Simulation summary

- one W adatom on 0.25 ML C/Pt(111): r2SCAN+rVV10 (remark: the added element's arrangement is assumed) closest C separation at the diffusion saddle point (lowest-barrier hop) 1.97 angstrom, h_TS of the easiest hop (zero at the clean surface's outermost atom) 1.08 angstrom, net Bader charge at the saddle point of the lowest-energy hopping path 1.14 e, magnitude of the adatom's Hirshfeld spin moment at the transition state of the lowest-barrier hop 1.73 Bohr magnetons
- a single W adatom on Rh(111) with a quarter monolayer of C: PBEsol (remark: the added element's arrangement is assumed) closest C separation at the diffusion saddle point (lowest-barrier hop) 1.92 angstrom, h_TS of the easiest hop (zero at the clean surface's outermost atom) 0.86 angstrom, net Bader charge at the saddle point of the lowest-energy hopping path 1.21 e, magnitude of the adatom's Hirshfeld spin moment at the transition state of the lowest-barrier hop 0.00 Bohr magnetons
- single V atom adsorbed on graphene: r2SCAN+rVV10 nearest-neighbor C distance at the lowest-energy site 2.37 angstrom, adatom z coordinate at its ground-state site, with the clean surface's topmost atom at z = 0 1.89 angstrom, net atomic charge from Bader analysis at the most stable site 0.67 e, size of the adatom's Hirshfeld spin moment at its lowest-energy binding site 3.78 Bohr magnetons
- a single Co adatom on Cu(111) with a quarter monolayer of C: r2SCAN+rVV10 (remark: the adatom is metastable, as it's lower once it enters or rearranges the surface; functionals disagree on its spin; the added element's arrangement is assumed) nearest-neighbor C distance at the lowest-energy site 1.73 angstrom, adatom z coordinate at its ground-state site, with the clean surface's topmost atom at z = 0 0.79 angstrom, net atomic charge from Bader analysis at the most stable site 0.57 e, size of the adatom's Hirshfeld spin moment at its lowest-energy binding site 1.21 Bohr magnetons